First-principles data

Within r²SCAN+rVV10, the band of the bend of OH bonded to Hf and Sn (mixed with the bend of OH bonded to Si; the higher in wavenumber of 2 such; one mode per cell) at the reacting site after the step Sn-O-H* + HfCl4 → Sn-O-HfCl3* + HCl (earlier: SnCl4 binds at O-H and loses Cl as HCl, then H2O replaces the grafted group's Cl with OH, releasing HCl (three times)) on (101)-oriented alpha-cristobalite SiO2 with 4.9 Q3 Si-OH surface sites per nm² (slab model with a cell area of 1.6 nm²) (remark: not checked against measurements; the product may have lower forms) is found to have an out-of-plane IR intensity per cell of 0.0 km/mol.